Simulation summary

Compound & Symmetry & Theory & Heat of formation [eV/atom] \\
\hline
Rb2HfI4Br2 & I4/mmm & r2SCAN meta-GGA & -1.6 \\